ordered ZnS$_{0.2}$Te$_{0.8}$ (R3m, rhombohedral) was studied in r²SCAN, where its electron effective mass equals 0.17 electron masses.
Within PBEsol, F$_6$LaRb$_3$ (C2/m, monoclinic) is found to have an electron effective mass of 0.55 electron masses.
Within r²SCAN+D3(BJ), Ba2SrV2O8 (R-3m) is found to have an electron effective mass of 2.03 electron masses.
Within mTASK, BaFS$_2$Sc (P4/mmm, tetragonal) is found to have an electron effective mass of 0.45 electron masses.
Within r²SCAN, Al4N3P (Cm) is found to have an electron effective mass of 0.28 electron masses.
Within LDA, Ag$_2$GeS$_3$ (Cc, monoclinic) is found to have an electron effective mass of 0.09 electron masses.
Cs4Na2Li2TeSe3 (Fmm2) was studied in r²SCAN, where its electron effective mass equals 0.28 electron masses.
Within LMBJ, O$_3$SbY (R3m, rhombohedral) is found to have an electron effective mass of 0.82 electron masses.
Within PBEsol, Se$_5$Te$_2$Zn$_7$ (R3m, rhombohedral) is found to have an electron effective mass of 0.08 electron masses.
CaSe$_5$Zn$_4$ (I-4m2, tetragonal) was studied in PBEsol+D3(BJ)+U, where its electron effective mass equals 0.14 electron masses.
Ag2HgSiS2Se2 (Fmm2) was studied in HISS+SOC, where its electron effective mass equals 0.18 electron masses.
ordered Hf$_{0.75}$Zr$_{0.25}$O$_2$ (P1, triclinic) was studied in vdW-DF, where its electron effective mass equals 1.48 electron masses.